First-principles data

Formula; Case; Method; Remark; E_surf (mean of both faces) [J/m2]; ΔE_tot w.r.t. the bulk P21/c phase [meV per cation]; Bulk energy of the parent phase with respect to monoclinic P21/c bulk [meV per cation]; Absolute value of the vacuum-level discontinuity across the film [eV]
T-phase (P42/nmc) ZrO₂ (001) film with 4 layers of metal ions and vacuum on both sides; clean slab, indexed to a 3.6 × 3.6 × 5.2 Å bulk cell; HSE06 on r2SCAN+rVV10 geometries; not checked against measurements; 1.26; 602.7; 95.3; 0.00